{"compound": "intermetallic FeIr2Rh", "space_group": "I4/mmm", "system": "(100) surface, 3.8 Å film", "method": "TM", "remark": "doubtful: it includes the strain energy of another functional's geometry", "surface energy [J m⁻²]": 3.27}